We ran vdW-DF3-opt1 on a Hg-for-Au substitution (Hg(Au)) in AuZrGe2 in No. 12 (substituted fraction x = 1/8) (remark: doubtful: it includes the strain energy of another functional's geometry) and found that its substitution energy is 0.54 eV.
When an In-for-Zn substitution (In(Zn)) in ZnGeO3 in No. 62 (substituted fraction x = 1/8) is calculated with PBEsol (remark: doubtful), the substitution energy is 1.01 eV.
We ran r2SCAN+rVV10 on Mg substituting for In (site 1 of 3) in In7Te10 in R32 (1 in 14) (remark: doubtful: it includes the strain energy of another functional's geometry) and found that its substitution energy is 0.08 eV.
When a Si-for-Al substitution (Si(Al)) (site 2 of 2) in Al2CuAg3 in No. 156 (substituted fraction x = 1/8) is calculated with r2SCAN+SOC (remark: doubtful: it includes the strain energy of another functional's geometry), the substitution energy is 0.83 eV.
When a Zn-for-Ga substitution (Zn(Ga)) in GaAgSe2 in No. 115 (substituted fraction x = 1/8) is calculated with PBEsol, the substitution energy is 0.28 eV.
When Cd substituting for Mg in MgMnSn in P4/nmm (1 in 8) is calculated with GAM (remark: doubtful: it includes the strain energy of another functional's geometry), the substitution energy is 0.12 eV.
We ran PET-OMat-S (machine-learned potential) on an In-for-Mn substitution (In(Mn)) in full-Heusler Co2MnSi (substituted fraction x = 1/8) and found that its substitution energy is 2.03 eV.
We ran PET-OMat-S (machine-learned potential) on a Ti-for-Nb substitution (Ti(Nb)) (next to 2 Al, 6 Mo and 6 Nb) in AlMo5Nb6 in No. 12 (substituted fraction x = 1/12) and found that its substitution energy is -0.16 eV.